At the r2SCAN + transition-state theory with r2SCAN vibrations level, Ir_Si-V_Si pair in iridium monosilicide [Pnma] (remark: this method missed its lab check on diffusion in compounds; the perfect crystal would probably distort at 0 K; a lower path may exist; the crystal distorts easily, so it may depend on the cell) shows a base-10 logarithm of the c-axis defect diffusivity in cm²/s at 300 °C of -16.4.
At the r2SCAN on r2SCAN+rVV10 geometries level, a C atom (bonded to O and W, and to Ti of the surface) of intact adsorbed W(CO)6 on bare C54-TiSi2(001) (coverage 0.64 per nm²) (remark: the thin slab distorts; the surface is metastable, as it has a lower form; at best metastable, as a reacted form is lower) shows an atoms-in-molecules (AIM) charge on C in the ground state of 0.53 e, a Q_Bader of C (final state, incl. core-hole charge) of -0.10 e and an adsorbate's uptake of Bader electrons in response to core ionisation (overstates the charge transfer) of 0.83.